First-principles data

| Formula | Space group | Functional | Remark | Result |
|---|---|---|---|---|
| InKS2 | I-42d | HSE | - | calculated minimum vertical gap between the valence and conduction bands 2.91 eV |
| VO(PO4)·H2O | P2_1 | r2SCAN+D4 | - | calculated minimum vertical gap between the valence and conduction bands 2.17 eV |
| CdLi2O2 | Fdd2 | HSE | - | calculated minimum vertical gap between the valence and conduction bands 3.24 eV; density 4.82 g/cm3 |
| CoAl2CrO6 | Cm | GGA-PBE | - | calculated minimum vertical gap between the valence and conduction bands 0.89 eV |
| TlHgF3 | R3m | HSE | - | calculated minimum vertical gap between the valence and conduction bands 4.56 eV |
| Cu2LiO4Y | I4_1/a | r²SCAN | - | calculated minimum vertical gap between the valence and conduction bands 0.82 eV |
| CuO8TmW2 | P-1 | HSE | 4f levels left out | calculated minimum vertical gap between the valence and conduction bands 2.66 eV |
| AgAl2NaS4 | Pc | HSE | - | calculated minimum vertical gap between the valence and conduction bands 3.97 eV |